Simulation summary

- gaseous Ir(hfac)(C2H4), name: (ethylene)(hexafluoroacetylacetonato)iridium: ωB97X-D3(BJ) shortest Ir-O distance (center to ligand) 1.940 Å, longest Ir-O distance (center to ligand) 2.046 Å, Ir-C distance (center to ligand) 2.087 Å, smallest C2H4-Ir-O angle 92 degrees, largest C2H4-Ir-O angle 175 degrees, O-Ir-O angle 93 degrees